At the rev-vdW-DF2 level, a neutral Se-on-Te antisite (site 1 of 2) in In2TeSe (space group Pmn21) (32-atom cell, from the pure elements) shows a formation energy of -0.4 eV. At the PBE+D3 level, AlInBPAs2 (space group C222_1) shows a mean electron effective mass of 0.12 m_e. At the HSEsol level, a two-dimensional (2D) nanosheet of BiSb3Se2S2Te2 (remark: doubtful: it includes the strain energy of another functional's geometry) shows an energy of mixing from BiSb3Se4Te2 and BiSb3S4Te2 as such sheets of 8.631 meV/atom. At the DFT (r2SCAN) level, Si_{In} in rhombohedral indium oxide (1 in 12) shows a substitution energy of -0.6 eV.